Calculated properties

| Formula | Symmetry | System | Method | Remark | Result |
|---|---|---|---|---|---|
| LaVOSe2 | C2/m | Mn substituting for V (12-fold site), 1 in 6 | PBEsol | - | density of states within about 0.4 eV of the Fermi energy 0.549 states/eV per atom; spin polarization near the Fermi level 86.62 %; net spin magnetic moment per cell 14.09 Bohr magnetons; max. atomic spin moment ms 3.423 Bohr magnetons |
| KAuBr₆ | P1̄ | Ba_K defect, 1-in-4 replacement | r2SCAN+SOC | doubtful: it includes the strain energy of another functional's geometry | ΔE_sub -2.47 eV |
| Ga₂Al₂PAs₃ | Amm2 | neutral v_As defect (site 1 of 2), 32-atom supercell | LDA | - | computed HOMO-LUMO energy gap ΔEHL 0.000 eV |
| LaNiIn | P31m | Zn_In defect, 1-in-9 replacement | r2SCAN | - | ΔE_sub 0.57 eV |
| (112̄0) PbCd₂STe₂ surface | P3m1 | slab thickness = 7.0 Å | r2SCAN | - | electron affinity χ 3.46 eV |
| Hf5Ru4Co | P4/mmm | - | r2SCAN+rVV10 | - | computed VBM–CBM gap 0.00 eV |
| Mg₄YCu | Cmmm | Cd_Mg defect (site 2 of 6), 1-in-32 replacement | r2SCAN+SOC | doubtful: it includes the strain energy of another functional's geometry | ΔE_sub -0.30 eV |
| Mg2C3 | C2/m | (010) surface, 14.0 Å film | PBEsol | - | computed minimum vertical band gap 1.915 eV |
| (010) V₅Mn₆Si surface | Cmmm | slab thickness = 6.0 Å | PBEsol+DMFT | - | computed VBM–CBM gap 0.00 eV |
| La₃Pt₄Ge₂ | C2/m | - | PET-OMat-S (machine-learned potential) | - | formation energy from the elements -1.08 eV atom⁻¹ |
| Ag₆SnSb | P4/mmm | Mg_Sn defect, 1-in-4 replacement | BEEF-vdW | doubtful | density of states within about 0.4 eV of the Fermi energy 0.303 states/eV per atom |
| Ga₃AlAsSb₃ | P1 | neutral v_Sb defect (site 2 of 3), relative to the pure elements, supercell of 32 atoms | PET-OMat-S (machine-learned potential) | - | ΔEf 2.61 eV |
| PtF₄ | I4₁md | - | HSE06 | doubtful: two programs disagree under PBEsol | computed VBM–CBM gap 3.40 eV |
| (001) clinopyroxene CaFeGe₂O₆ surface | - | slab thickness = 10.4 Å | HSE06 | - | computed VBM–CBM gap 2.25 eV |
| (112̄0) NaMgCuF₆ surface | P312 | slab thickness = 5.1 Å | r2SCAN | doubtful: the run may have ended in a false, metastable or unconverged electronic or spin state | surface energy γ 0.82 J/m2 |
| TiVO₄ | Pmma | - | PBEsol | - | formation energy from the elements -2.75 eV atom⁻¹ |